Calculated properties

NaSbTe2 (R-3m) was studied in r2SCAN+rVV10, where its heat of formation equals -0.5 eV/atom.

CsCuBr4 (P21/c) was studied in r2SCAN+rVV10, where its heat of formation equals -0.9 eV/atom.